First-principles data

## C in #227, lattice C atom given an initial recoil energy, E<sub>PKA</sub> = 32.6 eV, single run, coordination 4 C, 184-atom box, 0 K, recoil angle ≈3° to [-1-1-1] and 69° to a PKA-to-neighbor bond vector, impact parameter b = 0.2 Å for C 4.6 Å ahead
RPBE on r²SCAN geometries results
remark: not checked against measurements; run without spin, though a magnetic state lies lower
energy stored in the relaxed damage: 17.81 eV

## gaseous Mo(OH)4, name: tetrahydroxomolybdenum
B2GP-PLYP-D3(BJ)//ωB97X-D3(BJ) results
remark: not checked against measurements
vertical ionization energy: 7.76 eV
adiabatic ionization energy: 6.95 eV